Calculated properties

polar o-phase (Pca21) Hf0.5Zr0.5O2 (110) film with 8 layers of metal ions and vacuum on both sides, polar axis along c, alternating Hf and Zr planes, 1 NH3 adsorbed per 37 Å² surface cell on each side / PBEsol on r2SCAN+rVV10 geometries (remark: not checked against measurements; sensitive to the arrangement of H) / magnitude of the vacuum potential step across the slab 0.01 eV